Relaxed structures from a DFT study of Rh at the Σ3 (112)[1-10] symmetric tilt grain boundary in bcc Mo

They can include metastable forms and reference structures, such as a clean host or a free molecule. Learned potentials proposed many of the starting structures, and made any amorphous part.

A periodic cell (119 Mo and 1 Rh atoms), relaxed in r2SCAN with the first 18 atoms held:
120
Lattice="8.9117 0 0 4.4559 8.186 0 0 0 25.8702" pbc="T T T"
Mo 2.228 0.467 0
Mo 6.684 0.467 0
Mo 2.228 3.196 0
Mo 6.684 3.196 0
Mo 6.684 5.924 0
Mo 11.14 5.924 0
Mo 4.456 2.271 1.358
Mo 8.912 2.271 1.358
Mo 4.456 5 1.358
Mo 8.912 5 1.358
Mo 4.456 7.728 1.358
Mo 8.912 7.728 1.358
Mo 4.456 2.271 24.513
Mo 8.912 2.271 24.513
Mo 4.456 5 24.513
Mo 8.912 5 24.513
Mo 4.456 7.728 24.513
Mo 8.912 7.728 24.513
Mo 2.227 1.373 2.614
Mo 6.683 1.372 2.613
Mo 6.683 4.101 2.614
Mo 11.139 4.102 2.614
Mo 6.683 6.829 2.615
Mo 11.138 6.829 2.615
Mo 4.454 0.448 3.899
Mo 8.908 0.447 3.899
Mo 4.453 3.177 3.901
Mo 8.909 3.177 3.901
Mo 4.454 5.907 3.901
Mo 8.909 5.907 3.901
Mo 2.223 2.27 5.181
Mo 6.68 2.272 5.182
Mo 6.68 4.999 5.182
Mo 11.136 5 5.183
Mo 6.68 7.73 5.183
Mo 11.136 7.73 5.185
Mo 4.452 1.368 6.474
Mo 8.908 1.368 6.474
Mo 4.452 4.096 6.473
Mo 8.908 4.097 6.473
Mo 4.453 6.822 6.473
Mo 8.907 6.821 6.473
Mo 2.224 0.452 7.751
Mo 6.68 0.46 7.763
Mo 2.224 3.188 7.771
Mo 6.68 3.188 7.765
Mo 6.68 5.918 7.762
Mo 11.136 5.916 7.776
Mo 4.445 2.282 9.046
Mo 8.913 2.283 9.046
Mo 4.448 5.011 9.049
Mo 8.91 5.011 9.049
Mo 4.454 7.748 9.046
Mo 8.903 7.748 9.047
Mo 2.221 1.368 10.327
Mo 6.677 1.367 10.334
Mo 2.221 4.08 10.345
Mo 6.678 4.091 10.317
Mo 6.677 6.819 10.337
Mo 11.133 6.83 10.341
Mo 4.432 0.476 11.598
Mo 8.92 0.477 11.596
Mo 4.441 3.199 11.596
Mo 8.909 3.198 11.597
Mo 4.443 5.919 11.575
Mo 8.909 5.918 11.574
Rh 2.221 2.179 12.938
Mo 6.673 2.272 12.938
Mo 6.674 4.975 12.939
Mo 11.13 5.009 12.937
Mo 6.672 7.622 12.939
Mo 11.131 7.733 12.938
Mo 4.43 0.468 14.274
Mo 8.919 0.467 14.275
Mo 4.442 3.189 14.276
Mo 8.909 3.189 14.275
Mo 4.442 5.909 14.296
Mo 8.908 5.91 14.296
Mo 2.22 1.361 15.547
Mo 6.676 1.362 15.54
Mo 2.22 4.074 15.527
Mo 6.676 6.813 15.536
Mo 11.132 6.825 15.531
Mo 6.677 4.086 15.557
Mo 4.445 2.276 16.826
Mo 8.911 2.276 16.826
Mo 4.447 5.004 16.824
Mo 8.909 5.005 16.824
Mo 4.454 7.741 16.826
Mo 8.903 7.741 16.826
Mo 2.223 0.447 18.121
Mo 6.679 0.454 18.109
Mo 2.223 3.182 18.1
Mo 6.68 3.183 18.107
Mo 6.679 5.912 18.11
Mo 11.135 5.91 18.096
Mo 4.452 1.365 19.397
Mo 8.908 1.364 19.397
Mo 4.451 4.092 19.399
Mo 8.908 4.093 19.399
Mo 4.452 6.817 19.399
Mo 8.907 6.817 19.398
Mo 2.224 2.268 20.692
Mo 6.68 2.269 20.69
Mo 6.68 4.997 20.69
Mo 11.136 4.998 20.689
Mo 6.681 7.728 20.688
Mo 11.136 7.729 20.687
Mo 4.454 0.445 21.972
Mo 8.908 0.445 21.972
Mo 4.453 3.175 21.97
Mo 8.909 3.175 21.97
Mo 4.453 5.905 21.969
Mo 8.909 5.904 21.97
Mo 2.227 1.371 23.257
Mo 6.683 1.37 23.258
Mo 6.683 4.099 23.258
Mo 11.139 4.1 23.258
Mo 6.683 6.827 23.256
Mo 11.138 6.827 23.256

A periodic cell (119 Mo and 1 Rh atoms), relaxed in r2SCAN with the first 18 atoms held:
120
Lattice="8.9117 0 0 4.4559 8.186 0 0 0 25.8702" pbc="T T T"
Mo 2.228 0.467 0
Mo 6.684 0.467 0
Mo 2.228 3.196 0
Mo 6.684 3.196 0
Mo 6.684 5.924 0
Mo 11.14 5.924 0
Mo 4.456 2.271 1.358
Mo 8.912 2.271 1.358
Mo 4.456 5 1.358
Mo 8.912 5 1.358
Mo 4.456 7.728 1.358
Mo 8.912 7.728 1.358
Mo 4.456 2.271 24.513
Mo 8.912 2.271 24.513
Mo 4.456 5 24.513
Mo 8.912 5 24.513
Mo 4.456 7.728 24.513
Mo 8.912 7.728 24.513
Mo 2.226 1.377 2.614
Mo 6.683 1.378 2.615
Mo 6.682 4.107 2.615
Mo 11.138 4.107 2.615
Mo 6.683 6.834 2.613
Mo 11.137 6.834 2.613
Mo 4.452 0.458 3.9
Mo 8.908 0.457 3.902
Mo 4.453 3.185 3.902
Mo 8.909 3.188 3.901
Mo 4.452 5.917 3.901
Mo 8.908 5.915 3.905
Mo 2.222 2.287 5.184
Mo 6.68 2.287 5.184
Mo 6.678 5.014 5.184
Mo 11.136 5.015 5.183
Mo 6.679 7.744 5.185
Mo 11.134 7.745 5.185
Mo 4.45 1.384 6.476
Mo 8.907 1.388 6.473
Mo 4.45 4.117 6.473
Mo 8.906 4.107 6.486
Mo 4.451 6.837 6.468
Mo 8.907 6.84 6.473
Mo 2.219 0.481 7.768
Mo 6.682 0.482 7.769
Mo 2.219 3.214 7.769
Mo 6.681 3.214 7.769
Mo 6.681 5.941 7.766
Mo 11.132 5.941 7.766
Mo 4.449 2.321 9.029
Mo 4.449 7.754 9.014
Mo 8.905 7.771 9.047
Mo 8.905 2.29 9.075
Mo 4.449 5.038 9.057
Mo 8.905 5.056 9.061
Mo 2.241 1.405 10.327
Mo 6.654 1.406 10.327
Mo 6.679 4.122 10.331
Mo 11.129 4.122 10.331
Mo 6.638 6.868 10.352
Mo 11.169 6.867 10.352
Rh 8.902 0.537 11.546
Mo 4.446 0.494 11.564
Mo 4.446 3.213 11.598
Mo 8.902 3.266 11.59
Mo 4.447 5.929 11.605
Mo 8.902 5.981 11.591
Mo 2.172 2.242 12.903
Mo 6.716 2.242 12.904
Mo 6.674 4.978 12.949
Mo 11.126 4.978 12.949
Mo 6.676 7.679 12.965
Mo 11.126 7.681 12.964
Mo 8.902 0.416 14.223
Mo 4.446 0.43 14.267
Mo 4.446 3.139 14.286
Mo 8.901 3.171 14.302
Mo 4.445 5.878 14.305
Mo 8.902 5.878 14.296
Mo 2.205 1.332 15.541
Mo 6.688 1.331 15.541
Mo 2.219 4.055 15.547
Mo 6.674 4.054 15.547
Mo 6.673 6.796 15.537
Mo 11.132 6.796 15.537
Mo 8.905 2.244 16.818
Mo 4.449 2.251 16.825
Mo 4.449 4.981 16.832
Mo 8.905 4.987 16.837
Mo 4.448 7.706 16.831
Mo 8.904 7.718 16.824
Mo 2.221 0.434 18.108
Mo 6.678 0.435 18.108
Mo 2.222 3.164 18.112
Mo 6.678 3.164 18.111
Mo 6.679 5.892 18.11
Mo 11.131 5.891 18.11
Mo 4.45 1.347 19.397
Mo 8.906 1.346 19.399
Mo 4.45 4.074 19.399
Mo 8.906 4.071 19.397
Mo 4.451 6.806 19.398
Mo 8.906 6.806 19.401
Mo 2.223 2.258 20.691
Mo 6.678 2.257 20.691
Mo 6.679 4.988 20.691
Mo 11.135 4.988 20.692
Mo 6.679 7.715 20.691
Mo 11.135 7.714 20.691
Mo 4.452 0.437 21.973
Mo 8.908 0.438 21.971
Mo 4.452 3.166 21.972
Mo 8.908 3.166 21.972
Mo 4.453 5.894 21.971
Mo 8.908 5.893 21.971
Mo 2.227 1.366 23.258
Mo 6.683 1.366 23.257
Mo 6.682 4.094 23.259
Mo 11.139 4.094 23.259
Mo 6.682 6.823 23.258
Mo 11.138 6.823 23.258

A periodic cell (119 Mo and 1 Rh atoms), relaxed in r2SCAN with the first 18 atoms held:
120
Lattice="8.9117 0 0 4.4559 8.186 0 0 0 25.8702" pbc="T T T"
Mo 2.228 0.467 0
Mo 6.684 0.467 0
Mo 2.228 3.196 0
Mo 6.684 3.196 0
Mo 6.684 5.924 0
Mo 11.14 5.924 0
Mo 4.456 2.271 1.358
Mo 8.912 2.271 1.358
Mo 4.456 5 1.358
Mo 8.912 5 1.358
Mo 4.456 7.728 1.358
Mo 8.912 7.728 1.358
Mo 4.456 2.271 24.513
Mo 8.912 2.271 24.513
Mo 4.456 5 24.513
Mo 8.912 5 24.513
Mo 4.456 7.728 24.513
Mo 8.912 7.728 24.513
Mo 2.227 1.373 2.614
Mo 6.683 1.373 2.613
Mo 6.683 4.101 2.613
Mo 11.139 4.103 2.615
Mo 6.683 6.832 2.616
Mo 11.139 6.829 2.618
Mo 4.454 0.451 3.902
Mo 8.908 0.451 3.902
Mo 4.453 3.18 3.9
Mo 8.91 3.18 3.9
Mo 4.455 5.907 3.899
Mo 8.909 5.907 3.9
Mo 2.223 2.274 5.181
Mo 6.679 2.273 5.183
Mo 6.68 5.005 5.181
Mo 11.136 4.994 5.194
Mo 6.68 7.727 5.175
Mo 11.136 7.73 5.179
Mo 4.45 1.369 6.473
Mo 8.91 1.369 6.474
Mo 4.448 4.098 6.474
Mo 8.912 4.099 6.473
Mo 4.451 6.826 6.471
Mo 8.909 6.826 6.471
Mo 2.223 0.452 7.73
Mo 6.68 0.46 7.761
Mo 2.225 3.166 7.795
Mo 6.679 3.2 7.752
Mo 6.68 5.921 7.766
Mo 11.136 5.938 7.774
Mo 4.485 2.297 9.027
Mo 8.873 2.297 9.027
Mo 4.443 5.019 9.04
Mo 8.914 5.019 9.04
Mo 4.483 7.769 9.061
Mo 8.874 7.77 9.06
Rh 2.221 1.397 10.333
Mo 6.677 1.356 10.325
Mo 6.677 4.078 10.334
Mo 11.133 4.124 10.32
Mo 6.677 6.791 10.325
Mo 11.132 6.84 10.334
Mo 4.46 0.448 11.606
Mo 8.891 0.448 11.605
Mo 4.418 3.162 11.551
Mo 8.933 3.161 11.552
Mo 4.449 5.92 11.576
Mo 8.902 5.921 11.575
Mo 6.674 2.252 12.927
Mo 6.673 4.972 12.928
Mo 11.129 4.992 12.929
Mo 6.673 7.726 12.912
Mo 2.218 2.274 12.971
Mo 11.13 7.7 12.951
Mo 4.451 0.443 14.288
Mo 8.899 0.443 14.288
Mo 4.439 3.175 14.274
Mo 8.911 3.176 14.274
Mo 4.45 5.904 14.288
Mo 8.899 5.904 14.288
Mo 2.22 1.351 15.532
Mo 6.676 1.355 15.541
Mo 6.676 4.076 15.542
Mo 6.676 6.81 15.542
Mo 11.132 4.086 15.553
Mo 11.132 6.807 15.551
Mo 4.449 2.275 16.828
Mo 8.907 2.275 16.828
Mo 4.453 5.003 16.826
Mo 8.903 5.003 16.825
Mo 4.451 7.733 16.83
Mo 8.905 7.733 16.83
Mo 2.223 0.452 18.11
Mo 6.679 0.453 18.11
Mo 2.223 3.18 18.107
Mo 6.679 3.181 18.109
Mo 6.679 5.91 18.109
Mo 11.134 5.911 18.115
Mo 4.451 1.361 19.401
Mo 8.908 1.361 19.401
Mo 4.452 4.088 19.4
Mo 8.907 4.088 19.4
Mo 4.452 6.817 19.399
Mo 8.907 6.817 19.399
Mo 2.224 2.268 20.692
Mo 6.68 2.268 20.692
Mo 6.68 4.997 20.692
Mo 11.136 4.996 20.691
Mo 6.68 7.726 20.692
Mo 11.136 7.727 20.693
Mo 4.453 0.444 21.972
Mo 8.909 0.444 21.972
Mo 4.453 3.173 21.972
Mo 8.909 3.174 21.972
Mo 4.453 5.902 21.972
Mo 8.909 5.902 21.972
Mo 2.227 1.37 23.258
Mo 6.683 1.369 23.259
Mo 6.683 4.098 23.258
Mo 11.139 4.099 23.259
Mo 6.683 6.827 23.259
Mo 11.139 6.827 23.259

A slab (119 Mo and 1 Rh atoms), relaxed in r2SCAN with the first 18 atoms held:
120
Lattice="8.9117 0 0 4.4559 8.186 0 0 0 37.14" pbc="T T F"
Mo 4.454 2.361 16.59
Mo 8.91 2.361 16.59
Mo 4.454 5.09 16.59
Mo 8.91 5.09 16.59
Mo 4.454 7.818 16.59
Mo 8.91 7.818 16.59
Mo 2.226 0.507 17.919
Mo 6.682 0.507 17.919
Mo 2.226 3.236 17.919
Mo 6.682 3.236 17.919
Mo 6.682 5.965 17.919
Mo 11.138 5.965 17.919
Mo 4.454 2.205 19.281
Mo 8.91 2.205 19.281
Mo 4.454 4.934 19.281
Mo 8.91 4.934 19.281
Mo 4.454 7.663 19.281
Mo 8.91 7.663 19.281
Mo 4.45 0.516 6.509
Mo 4.447 3.228 6.51
Mo 8.907 3.242 6.511
Mo 4.451 5.873 6.494
Mo 8.905 5.98 6.532
Rh 8.902 0.463 6.586
Mo 2.261 1.435 7.566
Mo 6.639 1.435 7.566
Mo 6.698 4.145 7.583
Mo 11.116 4.147 7.583
Mo 6.652 6.879 7.591
Mo 11.16 6.877 7.592
Mo 4.452 2.392 8.892
Mo 8.909 2.376 8.861
Mo 4.453 5.108 8.87
Mo 8.907 5.137 8.875
Mo 4.453 7.816 8.946
Mo 8.908 7.854 8.881
Mo 2.213 0.544 10.142
Mo 6.692 0.545 10.142
Mo 2.215 3.273 10.153
Mo 6.691 3.273 10.153
Mo 6.688 5.998 10.165
Mo 11.13 5.997 10.164
Mo 4.453 1.445 11.486
Mo 8.909 1.453 11.492
Mo 4.453 4.175 11.486
Mo 8.908 4.167 11.479
Mo 4.453 6.899 11.488
Mo 8.909 6.907 11.487
Mo 2.222 2.339 12.752
Mo 6.683 2.34 12.752
Mo 6.679 5.069 12.752
Mo 11.139 5.069 12.752
Mo 6.68 7.797 12.753
Mo 11.137 7.797 12.752
Mo 4.454 0.535 14.037
Mo 8.909 0.532 14.034
Mo 4.454 3.262 14.036
Mo 8.91 3.265 14.037
Mo 4.454 5.993 14.038
Mo 8.909 5.994 14.031
Mo 2.227 1.451 15.312
Mo 6.682 1.451 15.311
Mo 6.682 4.179 15.31
Mo 11.138 4.179 15.31
Mo 6.683 6.907 15.315
Mo 11.136 6.906 15.315
Mo 2.227 1.326 20.533
Mo 6.683 1.326 20.533
Mo 2.227 4.055 20.533
Mo 6.683 4.055 20.533
Mo 6.683 6.784 20.533
Mo 11.139 6.784 20.534
Mo 4.456 0.4 21.831
Mo 8.912 0.399 21.831
Mo 4.456 3.128 21.831
Mo 8.912 3.128 21.831
Mo 4.456 5.856 21.831
Mo 8.912 5.857 21.832
Mo 2.229 2.229 23.102
Mo 6.685 2.229 23.102
Mo 6.685 4.957 23.102
Mo 11.14 4.957 23.102
Mo 6.684 7.686 23.102
Mo 11.141 7.686 23.102
Mo 4.457 1.306 24.396
Mo 8.913 1.306 24.396
Mo 4.457 4.034 24.396
Mo 8.913 4.035 24.396
Mo 4.457 6.763 24.396
Mo 8.913 6.763 24.396
Mo 2.23 0.411 25.659
Mo 6.686 0.411 25.659
Mo 2.23 3.139 25.659
Mo 6.686 3.139 25.659
Mo 6.686 5.868 25.659
Mo 11.141 5.868 25.659
Mo 4.458 2.238 26.986
Mo 8.914 2.238 26.986
Mo 4.458 4.967 26.986
Mo 8.914 4.967 26.986
Mo 4.458 7.696 26.986
Mo 8.914 7.695 26.986
Mo 2.23 1.355 28.264
Mo 6.686 1.355 28.264
Mo 2.23 4.084 28.264
Mo 6.686 4.084 28.264
Mo 6.686 6.812 28.264
Mo 11.142 6.812 28.264
Mo 4.458 0.372 29.555
Mo 8.914 0.372 29.555
Mo 4.458 3.1 29.555
Mo 8.914 3.1 29.555
Mo 4.458 5.829 29.555
Mo 8.914 5.829 29.555
Mo 2.231 2.178 30.633
Mo 6.686 2.177 30.633
Mo 6.687 4.906 30.633
Mo 11.142 4.906 30.633
Mo 6.687 7.635 30.633
Mo 11.142 7.635 30.633

A slab (120 Mo and 1 Rh atoms), relaxed in r2SCAN with the first 18 atoms held:
121
Lattice="8.9117 0 0 4.4559 8.186 0 0 0 37.14" pbc="T T F"
Mo 4.454 2.361 16.59
Mo 8.91 2.361 16.59
Mo 4.454 5.09 16.59
Mo 8.91 5.09 16.59
Mo 4.454 7.818 16.59
Mo 8.91 7.818 16.59
Mo 2.226 0.507 17.919
Mo 6.682 0.507 17.919
Mo 2.226 3.236 17.919
Mo 6.682 3.236 17.919
Mo 6.682 5.965 17.919
Mo 11.138 5.965 17.919
Mo 4.454 2.205 19.281
Mo 8.91 2.205 19.281
Mo 4.454 4.934 19.281
Mo 8.91 4.934 19.281
Mo 4.454 7.663 19.281
Mo 8.91 7.663 19.281
Mo 4.452 0.481 6.511
Mo 8.908 0.481 6.511
Mo 4.452 3.21 6.511
Mo 8.908 3.21 6.511
Mo 4.452 5.939 6.511
Mo 8.908 5.939 6.511
Mo 2.225 1.406 7.586
Mo 6.68 1.406 7.586
Mo 6.68 4.135 7.586
Mo 11.136 4.135 7.586
Mo 6.68 6.863 7.586
Mo 11.136 6.863 7.586
Mo 4.454 2.391 8.879
Mo 8.91 2.391 8.879
Mo 4.454 5.12 8.879
Mo 8.91 5.12 8.879
Mo 4.454 7.849 8.879
Mo 8.91 7.849 8.879
Mo 2.227 0.546 10.158
Mo 6.682 0.546 10.158
Mo 2.226 3.274 10.158
Mo 6.682 3.275 10.158
Mo 6.682 6.003 10.158
Mo 11.138 6.003 10.158
Mo 4.455 1.45 11.486
Mo 8.91 1.45 11.486
Mo 4.454 4.178 11.486
Mo 8.91 4.178 11.486
Mo 4.454 6.907 11.486
Mo 8.91 6.907 11.486
Mo 2.226 2.341 12.752
Mo 6.682 2.341 12.752
Mo 6.682 5.069 12.752
Mo 11.138 5.069 12.752
Mo 6.682 7.798 12.752
Mo 11.138 7.798 12.752
Mo 4.455 0.535 14.034
Mo 8.91 0.535 14.034
Mo 4.455 3.264 14.034
Mo 8.91 3.264 14.034
Mo 4.455 5.993 14.034
Mo 8.91 5.993 14.035
Mo 2.226 1.451 15.311
Mo 6.682 1.451 15.311
Mo 6.682 4.179 15.311
Mo 11.138 4.18 15.311
Mo 6.683 6.908 15.311
Mo 11.138 6.908 15.311
Mo 2.226 1.326 20.533
Mo 6.682 1.326 20.533
Mo 2.226 4.054 20.533
Mo 6.682 4.054 20.533
Mo 6.682 6.784 20.533
Mo 11.138 6.784 20.534
Mo 4.454 0.399 21.832
Mo 8.911 0.398 21.833
Mo 4.455 3.127 21.832
Mo 8.91 3.128 21.83
Mo 4.455 5.854 21.827
Mo 8.91 5.855 21.831
Mo 2.227 2.228 23.104
Mo 6.683 2.227 23.103
Mo 6.683 4.957 23.102
Mo 11.139 4.958 23.102
Mo 6.683 7.684 23.104
Mo 11.139 7.684 23.104
Mo 4.455 1.303 24.398
Mo 8.911 1.31 24.391
Mo 4.455 4.031 24.397
Mo 8.911 4.033 24.397
Mo 4.455 6.765 24.401
Mo 8.911 6.764 24.402
Mo 2.23 0.41 25.659
Mo 6.681 0.41 25.66
Mo 2.229 3.138 25.662
Mo 6.682 3.138 25.662
Mo 6.69 5.862 25.663
Mo 11.132 5.862 25.663
Mo 4.455 2.23 26.988
Mo 8.911 2.236 26.987
Mo 4.455 4.963 26.974
Mo 8.911 4.957 26.991
Mo 4.455 7.674 26.95
Mo 8.911 7.692 27
Mo 2.219 1.35 28.264
Mo 6.692 1.35 28.265
Mo 2.233 4.076 28.269
Mo 6.678 4.077 28.268
Mo 6.692 6.808 28.263
Mo 11.132 6.808 28.263
Mo 8.912 0.324 29.514
Mo 4.455 5.831 29.534
Mo 4.455 0.374 29.583
Mo 4.455 3.102 29.569
Mo 8.91 3.116 29.591
Mo 8.911 5.831 29.566
Mo 6.665 4.905 30.639
Mo 11.156 4.905 30.641
Mo 2.225 2.201 30.664
Mo 6.686 2.203 30.664
Mo 6.643 7.649 30.653
Mo 11.181 7.645 30.652
Rh 8.909 1.33 31.775
